First-principles data

With r2SCAN meta-GGA, we obtain for Cs4PaO2(CO3)3 in C2/c a vibrational free energy F_vib at T = 50 K of 77 meV per atom, a vibrational free energy F_vib at T = 100 K of 72 meV per atom, a vibrational free energy F_vib at T = 200 K of 54 meV per atom, a vibrational free energy F_vib at T = 298 K of 27 meV per atom, a vibrational free energy F_vib at T = 600 K of -87 meV per atom and a vibrational free energy F_vib at T = 1000 K of -291 meV per atom.

Calculations on CsCeCdSe3 in Cmcm (at 300 K) with r2SCAN+rVV10 yield a median speed of heat-carrying phonons along the highest-κ direction of 1.2 km/s and a κ-weighted median phonon lifetime for transport along the most conductive direction of 9.0 ps.

With PBEsol + SOC, we obtain for Y3HfN4 in Cmmm an energy below which phonons contribute half of the electrical resistivity at 77 K of 18 meV.

Calculations on In4SiS4 in Cc with r2SCAN + SOC (remark: The undoped crystal's own electrons and holes change the coefficient by 10 μV/K or more up to 10¹⁸ per cm³ at 900 K, and the second set's often at heavier doping and lower temperature too. Those values hang on the gap, and on giving electrons and holes the same relaxation time. r2SCAN usually makes a gap too narrow. HSE06 gives these bands a gap of 1.18 eV) yield an intrinsic Seebeck coefficient at 600 K of 77 uV/K and an intrinsic Seebeck coefficient at 900 K of 43 uV/K.

With r2SCAN and r2SCAN+rVV10, we obtain for monoclinic Al4(P2S6)3 in C2 (remark: signs depend on the cell's orientation) a 61 component of the linear electro-optic tensor r of 0.72 pm/V, a 12 component of the linear electro-optic tensor r of 0.69 pm/V, a 22 component of the linear electro-optic tensor r of -0.65 pm/V, a 32 component of the linear electro-optic tensor r of 0.35 pm/V, a 43 component of the linear electro-optic tensor r of 0.13 pm/V and a 41 component of the linear electro-optic tensor r of 0.08 pm/V.

With HSE06 + SOC, we obtain for holes in Ba2Ca2Sb2O in I4/mmm a Seebeck coefficient (1e+18 cm⁻³ doping, 900 K) of 410 uV/K, a Seebeck coefficient (1e+19 cm⁻³ doping, 900 K) of 319 uV/K, a Seebeck coefficient (1e+20 cm⁻³ doping, 900 K) of 145 uV/K and a Seebeck coefficient (1e+21 cm⁻³ doping, 900 K) of 70 uV/K.

With r2SCAN meta-GGA, we obtain for orthorhombic Ba5Ir2O10 in C2221 an atomic volume of 16 Å³/atom.

With r2SCAN + SOC, we obtain for holes in Ta2O5 in Pmma a Seebeck coefficient (1e+18 cm⁻³ doping, 300 K) of 586 uV/K, a Seebeck coefficient (1e+19 cm⁻³ doping, 300 K) of 389 uV/K, a Seebeck coefficient (1e+20 cm⁻³ doping, 300 K) of 201 uV/K and a Seebeck coefficient (1e+21 cm⁻³ doping, 300 K) of 68 uV/K.